Within r²SCAN, Ag2CoAlF7 in Imma is found to have a net magnetic moment of 0.0 μB/atom.

Experiment gives FePd (disordered fcc, Fm-3m) a saturation moment per atom of 1.5 μB (298 K, atomically disordered). Within PBEsol, L10 FePd in P4/mmm (spins alternating (001) planes) is found to have a net magnetic moment of 0.0 μB/atom.

monoclinic Co2IrRu in C2/m (+1.6% uniaxial strain along [010], other dimensions held) was studied in LDA, where its net magnetic moment equals 0.7 μB/atom.

monoclinic Ni6PtCo3Fe2 in Pm (+2% biaxial strain in the (010) plane) was studied in WC, where its net magnetic moment equals 1.2 μB/atom.

Within PBEsol, a 2D form of NiBrI is found to have a net magnetic moment of 0.7 μB/atom.

perovskite RbMnF3 in Pm-3m (-4.5% biaxial strain in the (001) plane, other dimensions held) was studied in PBEsol, where its net magnetic moment equals 0.0 μB/atom.

In experiments on MnIrSb (F-43m), the saturation moment per atom is 1.27 μB (C1_b half-Heusler). Within PBE, half-Heusler MnIrSb in F-43m is found to have a net magnetic moment of 1.0 μB/atom.

Within RPBE, a 2D form of Ni2PClBr2 (+1.5% uniaxial strain in its plane, at right angles to a shortest lattice vector) is found to have a net magnetic moment of 0.2 μB/atom.

orthorhombic Mn2ScCsF10 in Pmma was studied in r²SCAN, where its net magnetic moment equals 0.6 μB/atom.

Within LDA, BaVSe3 in P63/mmc (spins ferromagnetic) is found to have a net magnetic moment of 0.1 μB/atom.

Within HSE06, a 2D form of CoBr2 is found to have a net magnetic moment of 1.0 μB/atom.

Within r²SCAN+rVV10, trigonal VHfS4 in P-3m1 (+2% biaxial strain in the (0001) plane) is found to have a net magnetic moment of 0.2 μB/atom.